- orthorhombic Ba2Sr2O3 (barium strontium oxide) [Cmm2]: DFT-PBEsol polycrystalline shear modulus in the Voigt-Reuss-Hill approximation 12.14 GPa, E_Hill 32.98 GPa, maximum zone-centre phonon frequency ω_max of the modelled cell 349.0 1/cm, mixing enthalpy with respect to P-43m Ba4O3 and P-43m Sr4O3 8.759 meV atom⁻¹, ν (Hill average) 0.358, isotropic aggregate V_P 3.622 km s⁻¹
- tetragonal AgAl3In2Se8 (silver aluminum indium selenide) [P-4]: PET-OMAD-S+D3(BJ) (machine-learned potential) polycrystalline shear modulus in the Voigt-Reuss-Hill approximation 19.62 GPa, E_Hill 50.48 GPa, maximum zone-centre phonon frequency ω_max of the modelled cell 398.1 1/cm, mixing enthalpy with respect to P-42m AgIn5Se8 and P-42m AgAl5Se8 -0.081 meV atom⁻¹, ν (Hill average) 0.287, isotropic aggregate V_P 3.580 km s⁻¹
- orthorhombic Ag3 Se4 Te1 [Pmn21]: MACE-MPA-0 (machine-learned potential) polycrystalline shear modulus in the Voigt-Reuss-Hill approximation 5.56 GPa, E_Hill 15.68 GPa, ν (Hill average) 0.410, isotropic aggregate V_P 2.576 km s⁻¹, polycrystalline transverse sound velocity 1.005 km s⁻¹, elastic-constant Debye temperature T_D 110.5 K
- tetragonal Nb-Ir compound Nb4Ir5 [I4/mmm]: MACE-MPA-0 (machine-learned potential) polycrystalline shear modulus in the Voigt-Reuss-Hill approximation 108.3 GPa, E_Hill 287.0 GPa, stiffness matrix element C11 398.6 GPa, stiffness matrix element C12 207.7 GPa, stiffness matrix element C13 219.9 GPa, stiffness matrix element C33 359.6 GPa
- orthorhombic As1 Ca2 Mg1 Sb1 [Cmc21]: PET-OMat-S (machine-learned potential) polycrystalline shear modulus in the Voigt-Reuss-Hill approximation 24.57 GPa, E_Hill 61.08 GPa, ν (Hill average) 0.243, isotropic aggregate V_P 4.527 km s⁻¹, polycrystalline transverse sound velocity 2.638 km s⁻¹, elastic-constant Debye temperature T_D 285.8 K
- monoclinic Sr-Ni-Pd-Sn compound Sr2Ni5PdSn [Cm]: PET-OMat-S (machine-learned potential) polycrystalline shear modulus in the Voigt-Reuss-Hill approximation 25.76 GPa, E_Hill 69.88 GPa, maximum zone-centre phonon frequency ω_max of the modelled cell 247.3 1/cm, mixing enthalpy with respect to C2/m Sr2Pd6Sn and C2/m Sr2Ni6Sn 4.870 meV atom⁻¹, ν (Hill average) 0.356, isotropic aggregate V_P 4.009 km s⁻¹
- Mg3Y2Au2 [Cmmm]: PET-OMat-S (machine-learned potential) polycrystalline shear modulus in the Voigt-Reuss-Hill approximation 14.58 GPa, E_Hill 39.91 GPa, maximum zone-centre phonon frequency ω_max of the modelled cell 254.0 1/cm, ν (Hill average) 0.369, isotropic aggregate V_P 3.341 km s⁻¹, polycrystalline transverse sound velocity 1.524 km s⁻¹
- rhombohedral Co-Pd-Ni compound CoPd2Ni4 [R3m]: SevenNet-l3i5 (machine-learned potential) polycrystalline shear modulus in the Voigt-Reuss-Hill approximation 68.84 GPa, E_Hill 184.6 GPa, stiffness matrix element C11 303.4 GPa, stiffness matrix element C12 149.9 GPa, stiffness matrix element C13 123.2 GPa, stiffness matrix element C33 338.2 GPa
- tetragonal Cs8 Cu2 K2 O4 S1 Te1 [I4/mmm]: MACE-MPA-0+D3(BJ) (machine-learned potential) polycrystalline shear modulus in the Voigt-Reuss-Hill approximation 10.05 GPa, E_Hill 26.28 GPa, maximum zone-centre phonon frequency ω_max of the modelled cell 635.1 1/cm, mixing enthalpy with respect to P4/mmm Cs4KCuO2Te and P4/mmm Cs4KCuO2S 2.492 meV atom⁻¹, ν (Hill average) 0.307, isotropic aggregate V_P 3.003 km s⁻¹
- tetragonal Ge1 La1 P1 Pd1 [P4/nmm]: PET-OMat-S (machine-learned potential) polycrystalline shear modulus in the Voigt-Reuss-Hill approximation 35.99 GPa, E_Hill 93.90 GPa, stiffness matrix element C11 121.1 GPa, stiffness matrix element C12 61.51 GPa, stiffness matrix element C13 53.43 GPa, stiffness matrix element C33 142.6 GPa
- hexagonal TaCrP (tantalum chromium phosphide) [P-62m]: PET-OMat-S (machine-learned potential) polycrystalline shear modulus in the Voigt-Reuss-Hill approximation 128.3 GPa, E_Hill 327.2 GPa, stiffness matrix element C11 425.3 GPa, stiffness matrix element C12 134.2 GPa, stiffness matrix element C13 183.6 GPa, stiffness matrix element C33 337.3 GPa
- SrPt2Si [P6222]: PET-OMAD-S (machine-learned potential) polycrystalline shear modulus in the Voigt-Reuss-Hill approximation 43.88 GPa, E_Hill 117.9 GPa, stiffness matrix element C11 176.7 GPa, stiffness matrix element C12 95.65 GPa, stiffness matrix element C13 102.0 GPa, stiffness matrix element C33 177.6 GPa
- rhombohedral Pb2Cd2SnSe5 (lead cadmium tin selenide) [R-3m]: PET-OMAD-S (machine-learned potential) polycrystalline shear modulus in the Voigt-Reuss-Hill approximation 21.01 GPa, E_Hill 55.98 GPa, stiffness matrix element C11 80.89 GPa, stiffness matrix element C12 39.60 GPa, stiffness matrix element C13 46.07 GPa, stiffness matrix element C33 74.98 GPa
- triclinic Cs1 In1 K1 O4 Sc1 [P-1]: SevenNet-l3i5 (machine-learned potential) polycrystalline shear modulus in the Voigt-Reuss-Hill approximation 42.38 GPa, E_Hill 108.8 GPa, maximum zone-centre phonon frequency ω_max of the modelled cell 498.5 1/cm, mixing enthalpy with respect to P2/m K2ScInO4 and P2/m Cs2ScInO4 18.00 meV atom⁻¹, ν (Hill average) 0.284, isotropic aggregate V_P 5.218 km s⁻¹
- rhombohedral B1 Ca1 Ga1 O6 Sn1 [R3]: DFT-PBEsol polycrystalline shear modulus in the Voigt-Reuss-Hill approximation 46.59 GPa, E_Hill 122.1 GPa, maximum zone-centre phonon frequency ω_max of the modelled cell 1111 1/cm, ν (Hill average) 0.310, isotropic aggregate V_P 6.041 km s⁻¹, polycrystalline transverse sound velocity 3.170 km s⁻¹
- NaAl2TaO6 [R-3]: SevenNet-0 (machine-learned potential) polycrystalline shear modulus in the Voigt-Reuss-Hill approximation 58.38 GPa, E_Hill 153.3 GPa, stiffness matrix element C11 246.9 GPa, stiffness matrix element C12 75.51 GPa, stiffness matrix element C13 63.45 GPa, stiffness matrix element C33 337.6 GPa
- cubic MnBe3Se4 (manganese beryllium selenide) [P-43m]: DFT-PBEsol (remark: not the ground state) polycrystalline shear modulus in the Voigt-Reuss-Hill approximation 33.05 GPa, E_Hill 85.99 GPa, maximum zone-centre phonon frequency ω_max of the modelled cell 528.8 1/cm, maximum spin magnetic moment on a single atom 4.135 Bohr magnetons, mixing enthalpy with respect to F-43m BeSe and F-43m MnSe 33.15 meV atom⁻¹, ν (Hill average) 0.301
- Rb2TeCl4I2 [I4/m]: DFT (LDA) polycrystalline shear modulus in the Voigt-Reuss-Hill approximation 8.46 GPa, E_Hill 22.76 GPa, stiffness matrix element C11 34.89 GPa, stiffness matrix element C12 12.40 GPa, stiffness matrix element C13 22.95 GPa, stiffness matrix element C33 41.22 GPa
- trigonal As1 In4 P2 Sb1 [P3m1]: PET-OMat-S+D3(BJ) (machine-learned potential) polycrystalline shear modulus in the Voigt-Reuss-Hill approximation 12.29 GPa, E_Hill 34.19 GPa, stiffness matrix element C11 78.25 GPa, stiffness matrix element C12 40.06 GPa, stiffness matrix element C13 34.39 GPa, stiffness matrix element C33 95.48 GPa
- monoclinic La-Pd-Zn-Sn compound La4Pd4ZnSn3 [Pm]: PET-MAD-S 1.6 (machine-learned potential) polycrystalline shear modulus in the Voigt-Reuss-Hill approximation 21.95 GPa, E_Hill 58.99 GPa, maximum zone-centre phonon frequency ω_max of the modelled cell 165.9 1/cm, mixing enthalpy with respect to Pnma LaPdZn and Pnma LaPdSn 16.91 meV atom⁻¹, ν (Hill average) 0.344, isotropic aggregate V_P 3.374 km s⁻¹
- Ti3RhCo5Ir3 [P2/m]: PET-OMat-S (machine-learned potential) polycrystalline shear modulus in the Voigt-Reuss-Hill approximation 121.5 GPa, E_Hill 306.7 GPa, maximum zone-centre phonon frequency ω_max of the modelled cell 272.5 1/cm, mixing enthalpy with respect to P2/m Ti3RhCo8 and P2/m Ti3RhIr8 -13.99 meV atom⁻¹, ν (Hill average) 0.263, isotropic aggregate V_P 5.598 km s⁻¹
- tetragonal Al2 As3 Ga4 P3 [P-4m2]: PET-MAD-S 1.6+D3(BJ) (machine-learned potential) polycrystalline shear modulus in the Voigt-Reuss-Hill approximation 44.40 GPa, E_Hill 110.9 GPa, stiffness matrix element C11 142.2 GPa, stiffness matrix element C12 24.84 GPa, stiffness matrix element C13 53.61 GPa, stiffness matrix element C33 113.4 GPa
- tetragonal ScTiTaO6 (scandium titanium tantalum oxide) [P42nm]: SevenNet-0+D3(BJ) (machine-learned potential) polycrystalline shear modulus in the Voigt-Reuss-Hill approximation 84.31 GPa, E_Hill 222.6 GPa, stiffness matrix element C11 251.9 GPa, stiffness matrix element C12 184.1 GPa, stiffness matrix element C13 149.5 GPa, stiffness matrix element C33 404.7 GPa
- tetragonal F1 H5 Rb2 Si1 [I4mm]: PET-MAD-S 1.6+D3(BJ) (machine-learned potential) polycrystalline shear modulus in the Voigt-Reuss-Hill approximation 10.18 GPa, E_Hill 26.08 GPa, stiffness matrix element C11 40.32 GPa, stiffness matrix element C12 12.02 GPa, stiffness matrix element C13 11.86 GPa, stiffness matrix element C33 28.46 GPa
- orthorhombic LaAuS2 (lanthanum gold sulfide) [Pmma]: DFT-PBEsol polycrystalline shear modulus in the Voigt-Reuss-Hill approximation 24.21 GPa, E_Hill 63.02 GPa, ν (Hill average) 0.302, isotropic aggregate V_P 3.529 km s⁻¹, polycrystalline transverse sound velocity 1.880 km s⁻¹, elastic-constant Debye temperature T_D 216.1 K
- double perovskite MgLa2HfO6: SevenNet-0 (machine-learned potential) polycrystalline shear modulus in the Voigt-Reuss-Hill approximation 67.23 GPa, E_Hill 173.6 GPa, ν (Hill average) 0.291
- orthorhombic Mo-W-Pt compound MoW3Pt8 [Immm]: PET-OMat-S (machine-learned potential) polycrystalline shear modulus in the Voigt-Reuss-Hill approximation 79.86 GPa, E_Hill 218.7 GPa, maximum zone-centre phonon frequency ω_max of the modelled cell 210.2 1/cm, mixing enthalpy with respect to P6/mmm MoPt2 and P6/mmm WPt2 -0.695 meV atom⁻¹, ν (Hill average) 0.369, isotropic aggregate V_P 4.438 km s⁻¹
- La3NiAl5 [P-62m]: PET-OMat-S (machine-learned potential) polycrystalline shear modulus in the Voigt-Reuss-Hill approximation 35.15 GPa, E_Hill 88.59 GPa, stiffness matrix element C11 88.83 GPa, stiffness matrix element C12 42.02 GPa, stiffness matrix element C13 46.23 GPa, stiffness matrix element C33 111.9 GPa
- trigonal Cd2 Mg1 S1 Se2 [P3m1]: PET-OMat-S (machine-learned potential) polycrystalline shear modulus in the Voigt-Reuss-Hill approximation 32.50 GPa, E_Hill 83.28 GPa, stiffness matrix element C11 108.5 GPa, stiffness matrix element C12 41.69 GPa, stiffness matrix element C13 40.85 GPa, stiffness matrix element C33 107.1 GPa
- AlSiSe [C2/m]: rev-vdW-DF2 polycrystalline shear modulus in the Voigt-Reuss-Hill approximation 22.53 GPa, E_Hill 56.51 GPa, ν (Hill average) 0.254
- triclinic Fe-Co-Ni-Pd compound Fe2Co4Ni3Pd [P1]: PET-OMat-S (machine-learned potential) polycrystalline shear modulus in the Voigt-Reuss-Hill approximation 73.35 GPa, E_Hill 191.6 GPa, maximum zone-centre phonon frequency ω_max of the modelled cell 280.1 1/cm, mixing enthalpy with respect to C2/m FeCo2Ni2 and C2/m FeCo2Pd2 10.85 meV atom⁻¹, ν (Hill average) 0.306, isotropic aggregate V_P 5.372 km s⁻¹
- trigonal InSnSb (indium tin antimonide) [P3m1]: SevenNet-l3i5 (machine-learned potential) polycrystalline shear modulus in the Voigt-Reuss-Hill approximation 10.58 GPa, E_Hill 28.35 GPa, stiffness matrix element C11 45.36 GPa, stiffness matrix element C12 20.42 GPa, stiffness matrix element C13 24.85 GPa, stiffness matrix element C33 35.03 GPa